Computed values

TlInCl6 in C2, -3.6% biaxial strain in the (001) plane by HSE06+D3 → CBM effective mass 0.84 m₀
orthorhombic Al3InN2P2 in Cmm2 by PET-OMAD-S (machine-learned potential) → bulk modulus B0 113 GPa
rhombohedral PdFe5Cr in R3m by DFT (PBEsol) → density 9.200 g/cm3, mean distance to the closest neighbouring atom 2.452 angstrom, unit cell dimension a 2.519 angstrom, unit-cell parameter c 43.14 angstrom, mean Pd-site bond distance (CN = 12) 2.587 angstrom
monoclinic InPt2Ca2 in C2/c, (100)-plane biaxial strain: +1.5% by hybrid DFT (HSE06) → mean density of states in a window of roughly ±0.2 eV centred on EF 0.283 states/eV per atom, strain energy Es 3.469 meV atom⁻¹, average in-plane normal stress (+ tensile, − compressive) 1.593 GPa